TASK run on ordered In0.5Al0.5P0.5As0.5 [P3m1], +1.5% [1-100]/[0001] shear strain finished: calculated direct band gap = 2.006 eV
PET-MAD-S 1.6 (machine-learned potential) run on TaS [I4_1md] finished: lowest zone-centre optic mode frequency (negative when imaginary) = 101.0 cm-1